ZnGa2SiAs3P in Cm was studied in DFT (PBEsol), where its highest phonon frequency at q = 0 for the cell used in the calculation equals 439.3 cm^-1 and its enthalpy of mixing ΔH_mix from the I-42m end members ZnGa2SiAs4 and ZnGa2SiP4 equals 3.460 meV/atom.
Within PET-OMat-S (machine-learned potential), Co2NiAl in P4/mmm is found to have a highest phonon frequency at q = 0 for the cell used in the calculation of 354.5 cm^-1.
LaCo3Al2 in P6/mmm was studied in PET-OMat-S (machine-learned potential), where its highest phonon frequency at q = 0 for the cell used in the calculation equals 400.6 cm^-1.
Within r2SCAN+D3(BJ), RbTaOI4 in C2 is found to have a highest phonon frequency at q = 0 for the cell used in the calculation of 592.6 cm^-1.
Within MACE-MPA-0 (machine-learned potential), Ca3Mn2O5 in Immm is found to have a highest phonon frequency at q = 0 for the cell used in the calculation of 558.9 cm^-1.
Within DFT (PBEsol), AgBC4P3N in R3m is found to have a highest phonon frequency at q = 0 for the cell used in the calculation of 2258 cm^-1.
Within DFT (PBEsol), VInF3 in Pm-3m (-2% biaxial strain in the (111) plane) is found to have a highest phonon frequency at q = 0 for the cell used in the calculation of 474.8 cm^-1, a maximum atom-resolved spin moment of 2.288 Bohr magnetons, a strain energy of 0.895 meV/atom and a half-trace of the in-plane stress tensor (compression negative) of -0.671 GPa.
Within r2SCAN meta-GGA, In4AsPBi2 in I-4 is found to have a highest phonon frequency at q = 0 for the cell used in the calculation of 292.9 cm^-1 and an enthalpy of mixing ΔH_mix from the I-42d end members In2AsBi and In2PBi of 0.494 meV/atom.